At the r2SCAN level, Mo_{B} in zincblende BP (space group F4̄3m, #216) (neutral, 1 unpaired electron) (remark: rough, as its electronic state depends on the k-points) shows an interatomic separation r(Mo-P) for the 4 P atoms closest to Mo of 2.24 angstrom and a k_stretch(Mo–P) for the 4 nearest P atoms of 17.6 eV/Å².